DFT results

When a Zn atom (neighbours O at 1.93, 1.96, 2.02 and 2.07 Å; nearest metal In at 2.86 Å; 4.72 Å from the defect) at an O vacancy holding one H (charge 0; as H on metal; the missing O was bonded to 2 In and 2 Zn; nearest metals In at 1.8 Å, In at 2.0 Å, In at 2.5 Å, Zn at 2.5 Å and Zn at 2.8 Å) in amorphous In-Ga-Zn-O (In:Ga:Zn = 5:1:6) is calculated with HSE06 on r2SCAN geometries (remark: not checked against measurements; a learned potential made the glass; it may ionize in a larger cell; the isotropic part lacks core polarization; this form is never the stable one in HSE06), the Fermi contact term a_iso for ⁶⁷Zn is 13.7 MHz, the principal ⁶⁷Zn hyperfine coupling constant of smallest magnitude is 13.0 MHz, the intermediate-magnitude principal value of the ⁶⁷Zn hyperfine tensor is 13.2 MHz and the principal ⁶⁷Zn HFCC (largest in magnitude) is 14.9 MHz.
We ran r2SCAN with HSE06 band edges + a polaron self-interaction correction on the C_i defect in ζ-Nb2O5 (remark: a lower state may be missing) and found that its zero-phonon line for hole capture in charge state +3 is 3.22 eV, its Franck–Condon shift for hole capture at charge +3 is 0.84 eV, its average phonon energy for hole capture in charge state +3 is 87 meV, its Huang–Rhys factor (lower bound) for hole capture in the +3 charge state is 9.6, its classical barrier ΔEb for non-radiative hole capture in the +3 charge state is 1.69 eV and its free-to-bound emission linewidth at room temperature (hole capture in charge state +3) is 0.66 eV.